Computed values

ordered NaCl0.8Br0.2 (C2/m, No. 12) by GGA-PBEsol => atomic volume 22.8 Å^3/atom